{"compound": "LuScOs4", "space_group": "P63mc", "method": "PET-OMat-S (machine-learned potential)", "formation energy [eV per atom]": -0.4}